Simulation summary

According to TM, cubic CoPt7 (Fm-3m) has a magnetic moment per atom of 0.5 Bohr magnetons per atom. At the PBEsol level, trigonal Na3Ag3Zn2NiO6 (P31m) shows a magnetic moment per atom of 0.2 Bohr magnetons per atom. At the WC level, cubic VRe2 (Fd-3m) shows a magnetic moment per atom of 0.3 Bohr magnetons per atom. At the mBEEF level, TbPtC2 (Amm2) (-1% uniaxial strain along [100]) shows a magnetic moment per atom of 1.4 Bohr magnetons per atom. According to r2SCAN, tetragonal Cr5Ir (P4/mmm) (remark: doubtful) has a magnetic moment per atom of 0.4 Bohr magnetons per atom. According to PBEsol, monoclinic GeCu2O4 (C2/c) (remark: doubtful: it relaxed to a cell whose proportions differ from the given one's by over 8%) has a magnetic moment per atom of 0.0 Bohr magnetons per atom. According to PBEsol, tetragonal SrCoCuGe2 (I-4m2) has a magnetic moment per atom of 0.1 Bohr magnetons per atom. According to r2SCAN, CuAl2-type iron digermanide has a magnetic moment per atom of 0.6 Bohr magnetons per atom. At the r2SCAN level, MoIr2Co (Ama2) (+3% uniaxial strain along [100], other dimensions held) shows a magnetic moment per atom of 0.4 Bohr magnetons per atom. At the PBEsol+SOC level, rhombohedral Pr2SeH4 (R-3m) shows a magnetic moment per atom of 0.6 Bohr magnetons per atom. According to PBEsol+SOC, monoclinic chromous bromide (CrBr2) (C2/m) has a magnetic moment per atom of 0.0 Bohr magnetons per atom. According to HSE06, tetragonal Ba5Mn5O13 (P4/m) (lattice parameters set to Sr5Mn5O13 values) has a magnetic moment per atom of 0.8 Bohr magnetons per atom. At the SCAN+rVV10 level, Cr6FeCo5 (Immm) shows a magnetic moment per atom of 1.5 Bohr magnetons per atom. At the PBEsol level, orthorhombic AgFeSnSe4 (Imma) ((001) plane strained biaxially by +2%) shows a magnetic moment per atom of 0.1 Bohr magnetons per atom. According to PBEsol, tetragonal VMnFeMg (P4/nmm) (remark: doubtful) has a magnetic moment per atom of 0.4 Bohr magnetons per atom. At the LDA level, wurtzite manganese monotelluride (+2% biaxial strain parallel to (10-10), zero out-of-plane strain) (remark: not the ground state) shows a magnetic moment per atom of 2.5 Bohr magnetons per atom.